1. Nb2AlC in R3m, on the lattice of Nb2GaC: rev-vdW-DF2 density of states within about 0.2 eV of the Fermi level 0.388 states/eV per atom, mean Fermi velocity 4.814 10⁵ m/s
2. HfNb2 in Cmmm, on the lattice of TaNb2: LDA (VWN) computed band gap 0.00 eV
3. Ag$_{4}$Rb$_{2}$Fr$_{2}$Te$_{3}$Se in Cm: HSE06 hybrid DFT (remark: doubtful: it includes the strain energy of another functional's geometry) energy of mixing from FrRbAg2Te2 and FrRbAg2Se2 in the P-3m1 structure 6.118 meV/atom
4. Cd5S2Se3 in R3m, +0.5% biaxial strain in the (0001) plane: DFT (PBEsol) energy relative to the unstrained cell 0.376 meV/atom, mean in-plane stress, positive in tension 0.450 GPa
5. CaLa2Au in R-3m: HSE06 hybrid DFT elastic constant C13 13.16 GPa, elastic constant C33 41.55 GPa, elastic constant C44 9.71 GPa, Poisson's ratio (Hill average) 0.368, longitudinal speed of sound in a polycrystal 2.248 km/s, transverse speed of sound in a polycrystal 1.029 km/s
6. SnPb$_{3}$Se$_{3}$Te in R3m, -1% (0001) biaxial strain: r2SCAN meta-GGA energy relative to the unstrained cell 1.190 meV/atom, mean in-plane stress, positive in tension -0.682 GPa
7. ScIn2AlN4 in R3m: DFT (PBEsol) elastic constant C33 412.8 GPa, elastic constant C44 108.3 GPa, Poisson's ratio (Hill average) 0.257, longitudinal speed of sound in a polycrystal 7.367 km/s, transverse speed of sound in a polycrystal 4.215 km/s, elastic Debye temperature 624.7 K
8. Al$_{2}$Cu$_{2}$NiIrMo$_{2}$ in P$\bar{4}$m2: r2SCAN+rVV10 (remark: doubtful: it includes the strain energy of another functional's geometry) formation energy -0.11 eV per atom
9. TaVMoIr in F-43m: HSE06 hybrid DFT volume 15.0 Å³ per atom
10. YScInGaN4 in Pm: HSE06 hybrid DFT computed band gap 1.99 eV
11. isoferroplatinum (Pt$_{3}$Fe): TPSS (remark: not the ground state) computed band gap 0.00 eV
12. CuAg$_{2}$ in I4/mmm: HSE12s (remark: without LO-TO splitting) highest zone-center phonon frequency 165 cm⁻¹
13. Al$_{3}$InP$_{4}$ in Pmm2: HSE06 hybrid DFT density 3.062 g/cm³, mean distance to the nearest neighbour 2.389 Å, lattice constant a 3.942 Å, lattice constant b 7.892 Å, lattice constant c 5.574 Å, mean distance from the P site to its 4 nearest neighbours 2.417 Å
14. SrLaO4 in Cm, +2.25% biaxial strain in the (100) plane, other dimensions held: SOGGA energy relative to the unstrained cell 6.766 meV/atom, mean in-plane stress, positive in tension 3.179 GPa
15. Co3CuAl2 in P4mm: DFT (PBEsol) elastic constant C13 162.4 GPa, elastic constant C33 219.7 GPa, elastic constant C44 148.6 GPa, largest spin moment on one atom 1.393 μB, Poisson's ratio (Hill average) 0.294, longitudinal speed of sound in a polycrystal 6.481 km/s
16. Ag$_{5}$Nb in P4/mmm: HISS computed band gap 0.00 eV